Computed values

According to DFT-PBE, Zr2V3N3 (C2, no. 5) has a heat of formation of -1.17 eV/atom. According to DFT-r2SCAN, CsH (Cmme) has a net spin moment of 0.00 μB per atom.